DFT results

When the neutral Y vacancy (VY) in Y$_3$Ca$_5$S$_8$ (space group R-3m) (32 atoms per supercell, pure elements as reference) is calculated with DFT (PBEsol) (remark: doubtful), the defect formation energy is 2.5 eV.
We ran PET-OMAD-S (machine-learned potential) on In$_2$AuPd(110) surface (space group P4/mmm) (film thickness 9.4 Å) and found that its surface energy σ is 0.6 J m⁻².
We ran WC on Ta on the Sc site (TaSc) (next to 6 S) in Sc$_3$GeS$_2$ (space group P-3m1) (16.7% Ta doping) and found that its D(E) averaged from about 0.4 eV below to about 0.4 eV above E$_F$ is 0.510 states/eV per atom.
When the neutral O vacancy (VO) in TiLiNO (space group Pmmn) (32 atoms per supercell, pure elements as reference) is calculated with DFT (r2SCAN) (remark: doubtful), the defect formation energy is 6.0 eV.
We ran DFT (PBEsol) on PbMg$_4$Se$_5$ (space group Imm2) and found that its compression modulus is 43 GPa.
We ran HSE12 on Ge on the Mn site (GeMn) (6-fold site) in Mn$_2$FeS$_4$ (space group Cm) (1/8 substitution) and found that its total spin moment m$_s$ of the cell is 3 μB and its highest spin magnetic moment among all atomic sites is 4.192 μB.
When Ni$_3$PtFe (space group Cm) is calculated with rMS-RPBEl, the D(E) averaged from about 0.4 eV below to about 0.4 eV above E$_F$ is 0.934 states/eV per atom, the spin polarization near the Fermi level is -62.78 % and the highest spin magnetic moment among all atomic sites is 2.867 μB.
When the neutral Y vacancy (VY) in AlCuPtY$_3$Mg$_3$ (space group P3) (27 atoms per supercell, pure elements as reference) is calculated with optB88-vdW (remark: doubtful: it includes the strain energy of another functional's geometry), the defect formation energy is 2.7 eV.